First-principles data

With ωB97M-V//r²SCAN+rVV10, we obtain for the reaction O-H* + HfCp(NMe2)3 → O-Hf(C5H5)(NMe2)2* + HNMe2 (first ligand exchange) on α-cristobalite SiO2(101) with 4.9 single silanols per nm² (1.63 nm² cell) (remark: r2SCAN+rVV10 missed its lab check on barriers; a lower path may exist) an activation barrier (from the adsorbed state) of 0.12 eV, a transition-state energy (relative to the separated reactants) of -0.98 eV, a reverse barrier (from the adsorbed products) of 1.39 eV and an overall barrier (largest rise from any state to a later one, desorption included) of 0.78 eV.

Calculations on the reaction SiH4(g) + H* → SiH3* + H2(g) (exchange with a surface group; the molecule's Si atom gives one of its own H atoms to the leaving group, and takes the surface's) at a surface Si atom on H-covered Si(111) (1.15 nm² cell) with RPBE//r²SCAN+rVV10 (remark: not checked against measurements) yield an activation barrier (from the adsorbed state) of 2.27 eV, a transition-state energy (relative to the separated reactants) of 2.36 eV, a reverse barrier (from the adsorbed products) of 2.31 eV and an overall barrier (largest rise from any state to a later one, desorption included) of 2.36 eV.

With ωB97M-V//r²SCAN+rVV10, we obtain for the reaction SiH4(g) + Cl* → H* + SiH3Cl(g) (exchange with a surface group; the two bonds swap partners) at a surface Ge atom on Cl-terminated Ge(110) (1.36 nm² cell) (remark: not checked against measurements; includes the strain of a crowded layer) an activation barrier (from the adsorbed state) of 2.01 eV, a transition-state energy (relative to the separated reactants) of 1.81 eV, a reverse barrier (from the adsorbed products) of 2.74 eV and an overall barrier (largest rise from any state to a later one, desorption included) of 2.01 eV.

With HSE06-D3(BJ)//r²SCAN+rVV10 with a ωB97M-V cluster correction, we obtain for the reaction Cl* + H* → HCl(g) (recombinative desorption) at the two atoms of one dimer (Si-Cl and Ge-H) on H-passivated Si0.5Ge0.5(001)-2×1, except at the reaction site, pseudomorphic to Si with −2.0% in-plane strain (2.36 nm² cell) (remark: r2SCAN+rVV10 missed its lab check on barriers; no saddle was found; one random arrangement of the alloy) an activation barrier of 2.68 eV.